Calculated properties

MnO(OH)·H$_2$O in #1 was studied in r²SCAN+U (remark: the magnetic order is undecided), where its highest magnetic moment on any atom equals 3.35 Bohr magnetons and its saturation magnetic polarisation J$_s$ equals 0.28 T.
Fe$_4$In$_2$O$_9$ in #167 was studied in r²SCAN+U, where its highest magnetic moment on any atom equals 4.05 Bohr magnetons, its saturation magnetic polarisation J$_s$ equals 0.00 T and its E(lowest non-FM order) − E(FM) equals -197 meV per magnetic atom.
CsMnIrH6 in P212121 was studied in r2SCAN, where its highest magnetic moment on any atom equals 3.88 Bohr magnetons, its saturation magnetic polarisation J$_s$ equals 0.00 T and its E(lowest non-FM order) − E(FM) equals -22 meV per magnetic atom.
CrO$_6$Pt$_2$Ti in #65 was studied in r²SCAN+U, where its highest magnetic moment on any atom equals 2.26 Bohr magnetons, its saturation magnetic polarisation J$_s$ equals 0.23 T, its absolute spin polarisation at the Fermi level equals 24 % and its E(lowest non-FM order) − E(FM) equals 4 meV per magnetic atom.
Mn$_3$N$_2$Ni$_3$ in #5 was studied in r2SCAN, where its highest magnetic moment on any atom equals 3.05 Bohr magnetons, its saturation magnetic polarisation J$_s$ equals 0.00 T, its absolute spin polarisation at the Fermi level equals 0.00 % and its E(lowest non-FM order) − E(FM) equals -67 meV per magnetic atom.
Within r2SCAN, Fe$_4$NaSn$_{12}$Y$_3$ in #223 is found to have a highest magnetic moment on any atom of 2.32 Bohr magnetons, a saturation magnetic polarisation J$_s$ of 0.00 T, an absolute spin polarisation at the Fermi level of 0.00 % and an E(lowest non-FM order) − E(FM) of -88 meV per magnetic atom.
Co$_2$NiO$_6$Sn in #146 was studied in r²SCAN+U+rVV10, where its highest magnetic moment on any atom equals 1.64 Bohr magnetons, its saturation magnetic polarisation J$_s$ equals 0.24 T and its E(lowest non-FM order) − E(FM) equals 15 meV per magnetic atom.
Cu$_2$MoO$_5$ in #88 was studied in r2SCAN, where its highest magnetic moment on any atom equals 0.60 Bohr magnetons, its saturation magnetic polarisation J$_s$ equals 0.00 T and its E(lowest non-FM order) − E(FM) equals -18 meV per magnetic atom.
C$_2$Cr$_4$NNb in #166 was studied in r2SCAN, where its highest magnetic moment on any atom equals 2.43 Bohr magnetons, its saturation magnetic polarisation J$_s$ equals 0.00 T, its absolute spin polarisation at the Fermi level equals 0.00 % and its E(lowest non-FM order) − E(FM) equals -232.6 meV per magnetic atom.
Within r2SCAN, MgMn$_2$P$_4$Rh$_2$ in #14 is found to have a highest magnetic moment on any atom of 2.64 Bohr magnetons, a saturation magnetic polarisation J$_s$ of 0.00 T, an absolute spin polarisation at the Fermi level of 0.00 % and an E(lowest non-FM order) − E(FM) of -51 meV per magnetic atom.
Mg$_5$O$_6$V in #166 was studied in r2SCAN, where its highest magnetic moment on any atom equals 2.07 Bohr magnetons and its E(lowest non-FM order) − E(FM) equals -398 meV per magnetic atom.
Within r2SCAN, Ru2CuSn in Fm-3m is found to have a highest magnetic moment on any atom of 0.62 Bohr magnetons, a saturation magnetic polarisation J$_s$ of 0.29 T, an absolute spin polarisation at the Fermi level of 57 % and an E(lowest non-FM order) − E(FM) of 32 meV per magnetic atom.
Within r2SCAN, Fe$_2$PdSn in #216 is found to have a highest magnetic moment on any atom of 3.10 Bohr magnetons, a saturation magnetic polarisation J$_s$ of 1.09 T, an absolute spin polarisation at the Fermi level of 17 % and an E(lowest non-FM order) − E(FM) of 54 meV per magnetic atom.
Within revTPSS, BeFe$_2$Ir in #74 is found to have a highest magnetic moment on any atom of 2.39 Bohr magnetons, a saturation magnetic polarisation J$_s$ of 1.26 T, an absolute spin polarisation at the Fermi level of 20 % and an E(lowest non-FM order) − E(FM) of 23 meV per magnetic atom.
Mg2Fe2Se5 in C2/m was studied in r²SCAN+rVV10, where its highest magnetic moment on any atom equals 3.33 Bohr magnetons, its saturation magnetic polarisation J$_s$ equals 0.00 T and its E(lowest non-FM order) − E(FM) equals -293 meV per magnetic atom.
Within r²SCAN+rVV10, BiCr$_2$Si in #187 is found to have a highest magnetic moment on any atom of 2.90 Bohr magnetons, a saturation magnetic polarisation J$_s$ of 0.00 T, an absolute spin polarisation at the Fermi level of 0.00 % and an E(lowest non-FM order) − E(FM) of -138 meV per magnetic atom.